InYSc2N4 (Pmm2) by GW (G0W0@PBE) -> computed band gap 1.5 eV
In2GaS3 (Immm), +0.75% biaxial strain in the (001) plane by PBE -> density of states within about 0.2 eV of the Fermi level 0.311 states/eV per atom, energy relative to the unstrained cell 0.573 meV/atom, mean in-plane stress, positive in tension 0.640 GPa